Simulation summary

| formula | case | method | remark | 0 K thermochemical threshold energy [eV] |
|---|---|---|---|---|
| gas-phase ion-pair formation e⁻ + HfCp2Me → HfCpMe⁺ + Cp⁻ + e⁻ | - | ωB97M-V//ωB97X-D3(BJ) | not checked against measurements | 8.99 |
| the gas-phase dissociative electron attachment e⁻ + RhCp(OH2) → Rh(OH2) + Cp⁻ | - | r2SCAN-D4//ωB97X-D3(BJ) | not checked against measurements; a ground state's spin is unsure | 1.86 |
| gas-phase dissociative ionization e⁻ + SnHMe → SnMe + H⁺ + 2 e⁻ | - | ωB97M-V//ωB97X-D3(BJ) | not checked against measurements | 16.04 |
| gas-phase ion-pair formation e⁻ + MoCpCl(CO)2 → MoCl(CO)2⁺ + Cp⁻ + e⁻ | - | r2SCAN-D4//ωB97X-D3(BJ) | not checked against measurements; a ground state's spin is unsure | 10.10 |
| gas-phase dissociative ionization e⁻ + dioxane → C4H7O2 (SMILES [CH]1COCCO1) + H⁺ + 2 e⁻ | parent molecule: 1,4-dioxane | r2SCAN-D4//ωB97X-D3(BJ) | - | 17.48 |
| the gas-phase dissociative ionization e⁻ + CF3COMe → CF3⁺ + CH3CO + 2 e⁻ | parent molecule: 1,1,1-trifluoroacetone | PBE0-D3(BJ)//ωB97X-D3(BJ) | - | 12.53 |
| the gas-phase dissociative electron attachment e⁻ + RuCl3Br → RuCl3 + Br⁻ | - | B2GP-PLYP-D3(BJ)//ωB97X-D3(BJ) | not checked against measurements; a ground state's spin is unsure | -1.00 |
| the gas-phase dissociative ionization e⁻ + Ru(NMe2)3 → Ru(NMe2)2⁺ + NMe2 + 2 e⁻ | - | ωB97M-V//ωB97X-D3(BJ) | not checked against measurements | 9.36 |
| dissociative (e,2e) ionization of gas-phase V(OH) to OH⁺ and neutral V | - | ωB97M-V//ωB97X-D3(BJ) | not checked against measurements; a ground state's spin is unsure | 17.27 |
| the gas-phase dissociative electron attachment e⁻ + PtMe2 → PtMe + CH3⁻ | - | ωB97M-V//ωB97X-D3(BJ) | not checked against measurements; includes a large, rough spin-orbit shift | 2.48 |
| gas-phase reaction e + RhI₂ → RhI + I⁺ + 2e | - | r2SCAN-D4//ωB97X-D3(BJ) | not checked against measurements; includes a large, rough spin-orbit shift; a ground state's spin is unsure | 12.76 |
| capture of a free electron by vapor-phase InH₃(NH₃) with dissociation to InH₃⁻ + NH₃ | - | ωB97M-V//ωB97X-D3(BJ) | not checked against measurements | 0.20 |
| gas-phase DEA pathway from Bi(SiH₃)₂ to the fragment anion SiH₃⁻ and its neutral counterpart Bi(SiH₃) | - | PBE0-D3(BJ)//ωB97X-D3(BJ) | not checked against measurements | 0.69 |
| gas-phase dissociative ionization e⁻ + Al(EtCp)Me2 → AlMe2 + EtCp⁺ + 2 e⁻ | - | r2SCAN-D4//ωB97X-D3(BJ) | not checked against measurements; a ground state's spin is unsure | 10.93 |
| gas-phase reaction e + CHF₂I → CHFI + F⁺ + 2e | - | CCSD(T)//ωB97X-D3(BJ) | - | 22.26 |
| the gas-phase dissociative electron attachment e⁻ + AlH2Ph → AlH2 + Ph⁻ | - | PBE0-D3(BJ)//ωB97X-D3(BJ) | not checked against measurements | 2.88 |
| gas-phase ion-pair formation e⁻ + CH2NHMe → MeN=CH2⁺ + H⁻ + e⁻ | parent molecule: methylaminomethyl radical | PBE0-D3(BJ)//ωB97X-D3(BJ) | not checked against measurements | 9.85 |
| the gas-phase ion-pair formation e⁻ + Ti(C5Me5)(OMe)2 → Ti(C5Me5)(OMe)⁺ + OCH3⁻ + e⁻ | - | PBE0-D3(BJ)//ωB97X-D3(BJ) | not checked against measurements | 8.39 |
| gas-phase dissociative electron attachment e⁻ + MoO2Cl2(SMe2) → MoO2Cl(SMe2) + Cl⁻ | - | B2GP-PLYP-D3(BJ)//ωB97X-D3(BJ) | not checked against measurements | 0.06 |
| dissociative electron capture by gaseous PtI₄ to give PtI₃⁻ and atomic iodine | - | ωB97M-V//ωB97X-D3(BJ) | not checked against measurements | -3.18 |
| the gas-phase dissociative ionization e⁻ + MnI2 → MnI⁺ + I + 2 e⁻ | - | ωB97M-V//ωB97X-D3(BJ) | not checked against measurements; includes a large, rough spin-orbit shift | 10.77 |
| gas-phase ion-pair formation e⁻ + InH(OEt) → InH⁻ + OEt⁺ (rearranged) + e⁻ | - | ωB97M-V//ωB97X-D3(BJ) | not checked against measurements | 7.77 |
| free-electron attachment to gas-phase In(NH₃) producing the atomic indium anion and neutral NH₃ | - | r2SCAN-D4//ωB97X-D3(BJ) | not checked against measurements; an atom's spin-orbit lowering may be too small | -0.13 |
| gas-phase reaction e + GeF₂ → GeF + F⁺ + 2e | - | PBE0-D3(BJ)//ωB97X-D3(BJ) | not checked against measurements | 22.93 |